Hf4ZrC4 (space group I4/m), (001) surface by r²SCAN => work function Φ 3.52 eV
Al3Ti (space group R-3m), (10-14) surface plane by r²SCAN => work function Φ 4.11 eV
Ni2PtGa3 (space group Cmmm), (041) surface, no spin by r²SCAN => work function Φ 4.69 eV
CuMgZn (space group Imma), (001) surface plane by r²SCAN => work function Φ 4.06 eV